DFT results

Q: What does r²SCAN+D4 give for Ti$_{2}$O$_{3}$(TeO$_{3}$) (P2$_{1}$)?
A: The magnetic moment is 0.00 μB/atom.

Task: estimate the DFT-r2SCAN result for CaRe$_{2}$O$_{8}$ (I$\bar{4}$).
Answer: magnetic moment 0.00 μB/atom

Task: estimate the DFT-PBEsol result for ordered Zr$_{0.25}$Ti$_{0.75}$H (Pmmm).
Answer: magnetic moment 0.00 μB/atom

Task: estimate the DFT-HSE06 result for K$_{2}$RuSnH$_{6}$ (Fm$\bar{3}$m).
Answer: magnetic moment 0.00 μB/atom

Task: estimate the DFT-r2SCAN result for Li$_{3}$VO$_{3}$ (R3m).
Answer: magnetic moment 0.00 μB/atom

Task: estimate the DFT-r2SCAN result for Li$_{3}$Ba$_{2}$F$_{7}$ (P$\bar{4}$2$_{1}$m).
Answer: magnetic moment 0.00 μB/atom

Q: What does r²SCAN+rVV10 give for MgWP2 (R-3m)?
A: The magnetic moment is 0.00 μB/atom.

Task: estimate the DFT-r2SCAN result for CeThRu$_{4}$B$_{4}$ (F222).
Answer: magnetic moment 0.06 μB/atom

Task: estimate the DFT-r2SCAN result for BaPd$_{3}$Zn$_{2}$ (Cmmm).
Answer: magnetic moment 0.00 μB/atom

Q: What does DFT-r2SCAN give for NaLuHg2O4 (C2/m)?
A: The magnetic moment is 0.00 μB/atom.

Q: What does DFT-PBEsol give for ThCr2Si2-type BaRh2As2 (I4/mmm)?
A: The magnetic moment is 0.00 μB/atom.

Task: estimate the r²SCAN+rVV10 result for Sn$_{4}$Bi$_{3}$ (R$\bar{3}$m).
Answer: magnetic moment 0.00 μB/atom

Task: estimate the DFT-r2SCAN result for LiGaRh4O8 (F-43m).
Answer: magnetic moment 0.00 μB/atom

Q: What does DFT-r2SCAN give for Li12CaHg (Fm-3c)?
A: The magnetic moment is 0.00 μB/atom.

Q: What does DFT-r2SCAN give for Na$_{2}$CaHg (P4mm)?
A: The magnetic moment is 0.00 μB/atom.

Q: What does DFT-PBEsol give for CoNi$_{2}$Be$_{2}$Si$_{2}$ (R$\bar{3}$m)?
A: The magnetic moment is 0.00 μB/atom.

Q: What does DFT-HSE06 give for GaAlO3 (R32)?
A: The magnetic moment is 0.00 μB/atom.

Q: What does DFT-r2SCAN give for hexagonal Li$_{2}$O$_{2}$?
A: The magnetic moment is 0.00 μB/atom.

Task: estimate the r²SCAN+rVV10 result for Sc(N3)Cl2 (P-1).
Answer: magnetic moment 0.00 μB/atom

Q: What does r²SCAN+rVV10 give for RaInPbH (Pmn2$_{1}$)?
A: The magnetic moment is 0.00 μB/atom.

Task: estimate the HSE06+D3 result for GaTaTe4 (Cmc21).
Answer: magnetic moment 0.00 μB/atom

Task: estimate the DFT-r2SCAN result for MgTiSb2O6 (R3m).
Answer: magnetic moment 0.00 μB/atom

Q: What does DFT-r2SCAN give for Al$_{4}$Si$_{2}$C$_{5}$ (R$\bar{3}$m)?
A: The magnetic moment is 0.00 μB/atom.

Task: estimate the r²SCAN+D4 result for RhTe$_{3}$ (Pnnm).
Answer: magnetic moment 0.00 μB/atom

Q: What does r²SCAN+rVV10 give for ScAl2N3 (R3m)?
A: The magnetic moment is 0.00 μB/atom.

Q: What does DFT-r2SCAN give for TcP (P6$_{3}$/mmc)?
A: The magnetic moment is 0.00 μB/atom.

Task: estimate the r²SCAN+rVV10 result for PbGeO3 (R-3).
Answer: magnetic moment 0.00 μB/atom

Q: What does r²SCAN+rVV10 give for Bi$_{2}$BrF$_{5}$ (Pm)?
A: The magnetic moment is 0.00 μB/atom.

Q: What does DFT-r2SCAN give for LiMgSCl (P4/nmm)?
A: The magnetic moment is 0.00 μB/atom.

Task: estimate the DFT-r2SCAN result for Na2Sn2Ge2O7 (P321).
Answer: magnetic moment 0.00 μB/atom

Q: What does DFT-r2SCAN give for PrNi$_{5}$ (P6/mmm) (remark: 4f moments left out)?
A: The magnetic moment is 0.31 μB/atom.

Q: What does DFT-r2SCAN give for ZrAl$_{2}$Si (I4/mmm)?
A: The magnetic moment is 0.00 μB/atom.